DFT results

Within r2SCAN meta-GGA, GaNbO3 (gallium niobium oxide) in P-1 (remark: the magnetic order is undecided) is found to have a net magnetic moment μ of 0.00 Bohr magnetons per atom.
Within r2SCAN meta-GGA, NiPt5In2 in I4/mmm is found to have a net magnetic moment μ of 0.16 Bohr magnetons per atom.
Within r2SCAN meta-GGA, Ba3CS in R3m (remark: the magnetic order is undecided) is found to have a net magnetic moment μ of 0.00 Bohr magnetons per atom.
InAl(OH)2F4 in Imma was studied in HSE06 hybrid DFT, where its net magnetic moment μ equals 0.00 Bohr magnetons per atom.